(010)-oriented HfSn$_{3}$O$_{8}$ surface (No. 65), 3.4 Å thick film by DFT-r2SCAN -> work function 6.2 eV
TiS (P-6m2), (11-20) surface, 9.6 Å film by DFT (LDA) -> DOS within ~0.2 eV of E$_{F}$ 0.953 states/eV per atom
In2Ga2AlAs5 (R3m), (11-20) surface, 4.1 Å film by PET-OMAD-S (machine-learned potential) -> surface energy σ 0.5 J m⁻²
OsPAs (Pmn21), Te substituting for As, 1 in 8 by DFT-PBE -> lattice parameter a 3.036 Å, unit cell dimension b 5.338 Å, cell length c 6.108 Å, average nearest-neighbor distance at the 4-coordinate dopant site 2.602 Å, change in average atomic volume 2.215 %